Crystal & System & Theory & Remark & O 1s BE shift (initial state only) vs. mean O BE of the defect-free film [eV] & Initial-state O 1s core-level binding energy shift relative to the same atom in the defect-free structure [eV] \\
\hline
amorphous oxide of Ga and Zn in the atomic ratio 1:2 & O atom (bonded to 2 Ga and 2 Zn; 3.94 Å from the defect) at interstitial H (charge +1; as a hydroxyl; nearest metals Ga at 2.3 Å, Zn at 2.4 Å, Ga at 2.4 Å, Ga at 2.6 Å and Zn at 2.7 Å) & r²SCAN & not checked against measurements; a learned potential made the glass; without the cell's charged background, about 0.2 eV higher per unit of positive charge; with the core hole its sign may differ & -0.26 & 0.01 \\
non-crystalline In–Ga–Zn oxide with [In]:[Ga]:[Zn] = 3:2:1 & O atom (bonded to 2 In and 2 Zn; to 3 In and 2 Zn without the defect; 2.54 Å from the defect) at an O vacancy holding one H (charge +1; as H on metal; the missing O was bonded to 1 In, 1 Ga and 1 Zn; nearest metals Ga at 1.8 Å, Zn at 1.9 Å, In at 2.3 Å, Ga at 3.2 Å and Ga at 3.5 Å) & r²SCAN & not checked against measurements; a learned potential made the glass; without the cell's charged background, about 0.2 eV higher per unit of positive charge; with the core hole its sign may differ & 0.22 & 0.33 \\